DFT results

Task: estimate the an optimally tuned hybrid (PBE-based, with a spin-orbit correction) result for clinopyroxene MgGeO3 (C2/c).
Answer: calculated excess of the least direct gap over the band gap, by the optimally tuned hybrid 0.13 eV

Q: What does r2SCAN meta-GGA give for ZrIn (#123)?
A: The spin polarisation of the current, negative for the minority spin is 0.00 %, the lowest plasma frequency of any direction is 4.15 eV, the highest plasma frequency of any direction is 5.44 eV, the resistivity times mean free path is 12.2 10⁻¹⁶ Ω m², the resistivity times mean free path, along the best axis is 10.7 10⁻¹⁶ Ω m² and the resistivity times mean free path, along the worst axis is 17.1 10⁻¹⁶ Ω m².

Task: estimate the r2SCAN meta-GGA result for YScO3 (#73).
Answer: shear modulus 74 GPa and Young's modulus 192 GPa

Q: What does r2SCAN+rVV10 give for LiCaAs (#62)?
A: The lattice thermal conductivity along a at 300 K by the Boltzmann equation in r2SCAN is 6.06 W/(m K), the lattice thermal conductivity along b at 300 K by the Boltzmann equation in r2SCAN is 6.70 W/(m K), the lattice thermal conductivity along c at 300 K by the Boltzmann equation in r2SCAN is 4.38 W/(m K), the free path beyond which half of the heat is carried at 300 K by the Boltzmann equation in r2SCAN is 25.9 nm, the mean lattice thermal conductivity with one isotope of each element at 300 K by the Boltzmann equation in r2SCAN is 5.78 W/(m K) and the share of the heat-carrying phonons' scattering that is by four-phonon collisions at 300 K by the Boltzmann equation in r2SCAN is 10.1 %.

Task: estimate the G0W0@r2SCAN result for Sn2SeBr2 (#166) (start: r²SCAN).
Answer: least direct gap by G0W0 from r2SCAN 1.52 eV and excess of the least direct gap over the band gap by G0W0 from r2SCAN 0.00 eV

Q: What does r2SCAN meta-GGA give for the (1-11) surface of Na4WO5 (P-1)?
A: The ionization energy is 4.66 eV.

Task: estimate the DD-r2SCANH result for rhombohedral Al4C3 (R-3m).
Answer: excess of the least direct gap over the band gap by DD-r2SCANH 0.73 eV

Task: estimate the r2SCAN+U result for NH4Cu(HSeO3)2Cl (#19).
Answer: volume 11.6 Å³/atom

Q: What does r2SCAN meta-GGA give for the Hf3Sn(221) surface (#63)?
A: The surface energy is 1.65 J/m2.

Task: estimate the r2SCAN meta-GGA result for ZnInGeAs3 (Cm).
Answer: energy of formation -0.26 eV/atom

Q: What does Boltzmann equation in r2SCAN+rVV10 give for AgCuIn2Se4 (#82)?
A: The share of the lattice thermal conductivity that is tunnelling between modes at 300 K by the Boltzmann equation in r2SCAN is 6.07 %, the ratio of the lattice thermal conductivity in r2SCAN with dispersion forces at 300 K in the best direction to that in the worst is 1.15, the lattice thermal conductivity in r2SCAN with dispersion forces at 300 K in the worst direction is 1.65 W/(m K), the mean width of the phonons, as a share of their frequency, in r2SCAN with dispersion forces at 300 K is 4.2 % and the mean lattice thermal conductivity at 300 K by the Boltzmann equation in r2SCAN is 1.81 W/(m K).

Task: estimate the r2SCAN meta-GGA result for ScMn4Ga4Al4 (#139).
Answer: density 5.52 g/cm³, energy above competing phases 54 meV/atom, cohesive energy 3.59 eV/atom and states at Fermi level 0.54 per eV per atom